Simulation summary

[HSE] alpha-quartz silicon dioxide (P3221, no. 154), Al at the Si position neighboring an interstitial K atom (Al(Si)–K(i)), charge +1, spin 1/2, about C1 symmetry, nucleus: K with 8 O at 2.42 to 3.09 Å, part of the defect, 3.24 Å from the atom with the most spin (remark: HSE06, which gave the structure, may spread the hole too far; the isotropic part lacks core polarization): ³⁹K hyperfine tensor eigenvalue smallest in magnitude = -0.14 MHz, ³⁹K Ayy (principal hyperfine value intermediate in magnitude) = -0.29 MHz, ³⁹K hyperfine coupling, principal component largest in absolute value = -0.32 MHz